Q: What does r²SCAN give for ordered Cd0.25Zn0.75S0.75Se0.25 (#25)?
A: The formation energy from the elements is -0.9 eV atom⁻¹.

Task: estimate the r²SCAN result for BaSr3Pd (Pm-3m).
Answer: formation energy from the elements -0.3 eV atom⁻¹

Q: What does HSE give for ordered BeHg2Te0.5Se2.5 (#8)?
A: The formation energy from the elements is -0.5 eV atom⁻¹.

Q: What does r²SCAN give for defect chalcopyrite HgIn2Se4 (remark: doubtful: it includes the strain energy of another functional's geometry)?
A: The formation energy from the elements is -0.6 eV atom⁻¹.

Task: estimate the RPA@r²SCAN result for HfZrMoNi (#99).
Answer: formation energy from the elements -0.2 eV atom⁻¹

Q: What does HSE give for ordered Cd0.5Hg0.5S0.25Se0.5Te0.25 (#5)?
A: The formation energy from the elements is -0.5 eV atom⁻¹.

Q: What does OFR2 give for ordered CaAuAs0.5P0.5 (#156) (remark: doubtful)?
A: The formation energy from the elements is -0.9 eV atom⁻¹.

Q: What does GGA-PBEsol give for ordered KSe0.75S0.25 (#156)?
A: The formation energy from the elements is -0.9 eV atom⁻¹.

Q: What does GGA-PBEsol give for RhTeS2 (#12)?
A: The formation energy from the elements is -0.3 eV atom⁻¹.

Task: estimate the GGA-PBEsol result for CdMn2SnO6 (R3).
Answer: formation energy from the elements -1.5 eV atom⁻¹

Task: estimate the r²SCAN result for Ba2Zn3 (#166).
Answer: formation energy from the elements -0.1 eV atom⁻¹

Task: estimate the WC result for Sr2Cu3O5 (#65) (remark: doubtful: it includes the strain energy of another functional's geometry).
Answer: formation energy from the elements -1.5 eV atom⁻¹